HSE predicts that Be3Al2C3 (P63/mmc) has a calculated band gap of 0.85 eV. r²SCAN gives Ti4O3N2 (C2/m) a volume of 9.7 Å³ per atom. r²SCAN predicts that AgCu2SbS4 (I-42m) has a formation energy of -0.26 eV per atom. r2SCAN+rVV10 predicts that CoGa2Se3 (P-3m1) has a formation energy of -0.51 eV per atom. r2SCAN+rVV10 gives TiMn3RuP4 (Pmc21) (remark: the magnetic order is undecided) a net magnetic moment of 0.00 μB per atom. a photovoltaic cell's simulation (drift-diffusion, with HSE06's gap and AMSET on r2SCAN's bands) predicts that Ga6AlAs7 (R3) (light: sun, lifetime: 1, gap: HSE06, bands: semilocal) has a cell efficiency in sunlight of 19.7 %, an open-circuit voltage in sunlight of 0.85 V, a short-circuit current per watt in sunlight of 288 mA/W and a fill factor in sunlight of 80 %. r2SCAN+U+rVV10 gives BiNi2AlO6 (Pna21) a net magnetic moment of 0.00 μB per atom. r²SCAN predicts that Tb13Cr3Ge2Te12 (P4mm) (remark: 4f moments left out; the magnetic order is undecided) has a largest atomic moment of 3.85 μB, a magnetisation of 0.06 T and a size of the spin polarisation at Fermi level of 10 %. r²SCAN gives Mg3ZrO5 (Cmcm) a density of 4.51 g/cm³, an energy above competing phases of 67 meV/atom and a cohesive energy of 5.94 eV/atom. r²SCAN gives NaSbO3 (I41) a density of 4.03 g/cm³, an energy above competing phases of 196 meV/atom and a cohesive energy of 4.02 eV/atom. In the lab, NaSbO3 (R-3) shows a density of 4.8 g/cm³ (powder, commercial grade, about 95% pure). PBEsol+DMFT at 600 K with a fixed double counting, paramagnetic predicts that Co2Rh4Be3Al2 (I4/mmm) (double counting: fixed, bands: pbesol, kelvin: 600) has a paramagnet's gap by DMFT of 0.0 eV, a mass enhancement by DMFT of 2.03, an electronic heat capacity coefficient γ by DMFT, per formula unit of 64.4 mJ/(mol K²), a paramagnet's largest lasting local moment along one axis by DMFT of 0.73 μB and a largest instantaneous local moment along one axis by DMFT of 1.54 μB. r2SCAN+rVV10 predicts that InSn3 (P6/mmm) has a volume of 26.8 Å³ per atom. r²SCAN gives Li3CaCuS3 (R3m) a shear modulus of 41 GPa and a Young's modulus of 99 GPa. r²SCAN predicts that TiO2 (titanium(IV) oxide) (P21/c) has a formation energy of -3.31 eV per atom. In experiments on TiO2 (rutile, P42/mnm), the formation enthalpy is -218 kcal/mol (298 K). r²SCAN predicts that GdBiO3 (P21/m) has a shear modulus of 42 GPa and a Young's modulus of 111 GPa. r²SCAN gives ordered Zr2.5Ti0.5N (Pmmm) a density of 6.33 g/cm³, an energy above competing phases of 16 meV/atom, a cohesive energy of 6.38 eV/atom and a states at Fermi level of 0.47 per eV per atom. r²SCAN gives KSrMnRuO6 (F-43m) a bulk modulus of 157 GPa. r2SCAN+rVV10 gives Ti2RuO7 (P63/mmc) a net magnetic moment of 0.00 μB per atom. r²SCAN gives BeGeO3 (R-3c) a calculated least direct gap of 3.99 eV. r²SCAN predicts that Y3Fe4Rh2Si6 (I4/mmm) has a density of 6.01 g/cm³, a cohesive energy of 5.43 eV/atom and a states at Fermi level of 0.348 per eV per atom. r2SCAN+rVV10 predicts that Ag2HgSiTeS3 (Cm) has a formation energy of -0.32 eV per atom. r²SCAN predicts that CaCo2P2 (P-3m1) has a calculated band gap of 0.00 eV. r²SCAN gives Mn2Al2Sn3Si2 (Immm) a density of 6.20 g/cm³, an energy above competing phases of 181 meV/atom, a cohesive energy of 3.67 eV/atom and a states at Fermi level of 0.30 per eV per atom. HSE gives VBO4 (I-4) a net magnetic moment of 0.00 μB per atom.